DFT results

A Sr-on-In antisite (SrIn) in orthorhombic SrIn2Se4 [#70] (site 32h at 0.09 0.0 0.95, in the growth that favours it most) was studied in r²SCAN+rVV10 with HSE06 band edges (remark: further charges may be stable), where its charge-state 0 formation energy (EF at the VB maximum) equals 1.80 eV and its charge-state -1 formation energy (EF at the VB maximum) equals 2.62 eV.

Within r²SCAN with HSE06 band edges, a Zn monovacancy (VZn) in stannite-type CuZn2GaSe4 (in the growth that favours it most) (remark: further charges may be stable) is found to have a charge-state +2 formation energy (EF at the VB maximum) of 2.67 eV, a charge-state -1 formation energy (EF at the VB maximum) of 1.99 eV and a charge-state -2 formation energy (EF at the VB maximum) of 2.39 eV.

monoclinic ordered AgInSe0.5S1.5 [#5] was studied in r²SCAN+rVV10, where its calculated band gap Eg equals 0.69 eV.

Within DFT (r2SCAN), the (001) surface of tetragonal ordered ZnSn0.5Ge0.5As2 [#82] (terminated by half a layer of As over ZnGe, from the bulk band edges) is found to have a CBM depth below vacuum of 4.70 eV.

Within DFT (r2SCAN), the (100) surface of orthorhombic Ba2Nb2O7 [#36] (terminated by Ba2Nb2O7 over Ba2Nb2O7, from the bulk band edges) is found to have an ionisation energy of 5.47 eV.

A random solid solution of In0.633Sc0.367N [#186] was studied in DFT (r2SCAN), where its formation energy per atom equals -0.75 eV/atom.

Within r²SCAN with HSE06 band edges, Mg at the Al position (MgAl) in orthorhombic Y3AlO6 [#36] (in the growth that favours it most) (remark: further charges may be stable) is found to have a formation energy for EF in the middle of the band gap of -0.21 eV.

Cl on O's site next to Ge on Al's site in α-Al2O3 [R-3c] was studied in DFT (r2SCAN) (remark: the host may rearrange around Cl_O(-1)), where its binding energy (Cl_O⁻¹ + Ge_Al⁻¹ → (Cl_O–Ge_Al)⁻², positive means attraction) equals 2.36 eV.

The Sr-Al pair (SrHf–AlHf) in monoclinic ordered Hf0.5Zr0.5O2 [#7] (an ordered alloy) was studied in DFT (r2SCAN) (remark: the host may rearrange around Al_Hf–Sr_Hf(-1)), where its binding energy (Al_Hf⁻¹ + Sr_Hf⁰ → (Al_Hf–Sr_Hf)⁻¹, positive means attraction) equals 1.47 eV.

The Si-Al pair (SiHf–AlHf) in ferroelectric orthorhombic HfO2 was studied in hybrid DFT (HSE06) (remark: the host may rearrange around Al_Hf–Si_Hf(+2); shallow levels aren't counted), where its highest thermodynamically stable charge state equals 2 e.

Within hybrid DFT (HSE06), the N-N pair (NO–NO) in tetragonal ZrSiO4 [#141] is found to have a metastable E(+2/+1) - E_VBM of 1.72 eV, a metastable E_CBM - E(+2/+1) of 4.73 eV, a metastable E(0/−1) - E_VBM of 3.78 eV, a metastable E_CBM - E(0/−1) of 2.67 eV, a metastable E(−1/−2) - E_VBM of 2.93 eV and a metastable E_CBM - E(−1/−2) of 3.52 eV.

The (001) surface of orthorhombic Sr4Pd5P5 [#63] (terminated by Sr4Pd over Pd4P5 and, on the other side, terminated by Pd4P5 over Sr4Pd) was studied in DFT (r2SCAN), where its surface energy γ̄ (mean of top and bottom surfaces) equals 1.31 J/m^2 and its average isotropic surface stress (positive = tensile) equals 0.7 N/m.

The (010) surface of orthorhombic ZnGeN2 [#33] (terminated by N over ZnGe) was studied in DFT (r2SCAN), where its surface energy per unit area equals 1.87 J/m^2.

The (100) surface of cubic Ba2MnTeO6 [#225] (terminated by half a layer of Ba over O) was studied in r²SCAN+U, where its ESS − EV (filled surface states) equals 0.14 eV, its empty surface state depth below EC equals 0.17 eV and its mean tensile surface stress (τ11 + τ22)/2 equals 2.2 N/m.

Within r²SCAN+rVV10 with HSE06 band edges, Mg at the Sb position (MgSb) in monoclinic Sb2Te3 [#12] (site 4i at 0.24 0 0.68, in the growth that favours it most) is found to have a formation energy for EF in the middle of the band gap of 0.39 eV.

The (103) surface of tetragonal Mg4Ag3 [#139] (terminated by half a layer of Ag over Mg, Mg, Ag and Ag) was studied in DFT (r2SCAN), where its vertical relaxation of surface silver (negative towards the centre of the slab) equals -0.29 Å.

Within DFT (r2SCAN), the (100) surface of HfZr2Si2 [P4/mbm] (ending in Hf over Si) is found to have an E_vac − EF of 3.38 eV.

Within hybrid DFT (HSE06), the (0001) surface of rhombohedral SrBi2Se4 [#166] (terminated by Se over Bi, from the bulk band edges) is found to have a CBM depth below vacuum of 4.88 eV.

Within DFT (r2SCAN), the (111) surface of Au2HfIn [Fm-3m] (ending in Au over Hf) is found to have an E_vac − EF of 5.03 eV.

Within r²SCAN with HSE06 band edges, Ni at the Sn position (NiSn) in orthorhombic SrSnO3 [#63] (remark: further charges may be stable) is found to have an E(+1/0) - E_VBM of 1.00 eV, an E_CBM - E(+1/0) of 3.12 eV, an E(0/−1) - E_VBM of 2.17 eV, an E_CBM - E(0/−1) of 1.96 eV, an E(−1/−2) - E_VBM of 2.66 eV and an E_CBM - E(−1/−2) of 1.47 eV.

Within DFT (r2SCAN), the (111) surface of Pd2MnIn [Fm-3m] (ending in half a plane of Mn over Pd) is found to have a Mn magnetic moment (topmost sites, within atomic spheres) of 4.30 μB.

Within r²SCAN+rVV10 with HSE06 band edges, N at the Se position (NSe) in monoclinic AgCdInSe3 [#8] (site 2a at 0.17 0 0.9, in the growth that favours it most) is found to have a formation energy for EF in the middle of the band gap of 3.29 eV.

Within hybrid DFT (HSE06), H at an interstitial site (H_i) in tetragonal ordered Mg0.5Cd0.25Zn0.25O [#121] is found to have an E(+1/0) - E_VBM of 2.92 eV and an E_CBM - E(+1/0) of 0.07 eV.

A neutral Mg monovacancy (VMg) in tetragonal MgSnP2 [#122] (Mg-rich) was studied in DFT (r2SCAN), where its formation energy without structural relaxation equals 4.71 eV and its ΔM_net equals 2 μB.

Pd vacancy diffusion in orthorhombic Pd2B [#58] (path: the easiest) was studied in r²SCAN on a learned potential's paths, where its diffusion barrier equals 1.02 eV.

Ta4Pd3S16 [C2/m] was studied in r²SCAN+rVV10, where its shortest distance between atoms in adjacent layers equals 3.36 Å.

Within DFT (r2SCAN), the (110) surface of tetragonal U2Co2In [#127] (terminated by half a layer of In over U) is found to have a U magnetic moment (topmost sites, within atomic spheres) of 2.45 μB and a Co magnetic moment (topmost sites, within atomic spheres) of 0.82 μB.

The Be-Be pair (BeB–BeB) in c-BAs was studied in DFT (r2SCAN), where its E(−1/−2) - E_VBM equals 0.34 eV.

Within r²SCAN+rVV10, the (010) surface of monoclinic C7H3AgN2O6 [#14] (terminated by O over ON) is found to have a mean tensile surface stress (τ11 + τ22)/2 of 0.0 N/m.

N on O's site in YOF [P21/c] was studied in DD-RSH-CAM (remark: further charges may be stable), where its E(+3/+2) - E_VBM equals 2.29 eV, its E_CBM - E(+3/+2) equals 6.31 eV, its E(+2/0) - E_VBM equals 3.26 eV, its E_CBM - E(+2/0) equals 5.34 eV, its E(0/−1) - E_VBM equals 4.02 eV and its E_CBM - E(0/−1) equals 4.59 eV.

Within r²SCAN+U, a random solid solution of Ni0.375Cu0.625WO4 [#13] is found to have a formation energy per atom of -1.81 eV/atom.

Within hybrid DFT (HSE06), the (10-1) surface of monoclinic GaSi3C3N [#6] (terminated by Ga over C, from the bulk band edges) is found to have a CBM depth below vacuum of 2.89 eV.